Calculations on the reaction O-H* + HfCl4 → O-HfCl3* + HCl at a full inhibitor layer of trimethoxy(propyl)silane (bound by Si(nPr)(OMe)3 + H* → SiC5H13O2* + CH4O; 2.8 per nm²) on amorphous SiO2 with 4.1 OH per nm² (1.45 nm² cell) with ωB97M-V//r2SCAN+rVV10 (remark: not checked against measurements; an unconfirmed saddle; one patch of a glass that a learned potential made; the slab has a lower form) yield an E_TS − E(separated reactants) of -0.20 eV, a transition-state energy relative to the adsorbed state of 0.85 eV and a TS energy on the inhibited surface relative to that on the uninhibited surface, each at its best site of 0.52 eV.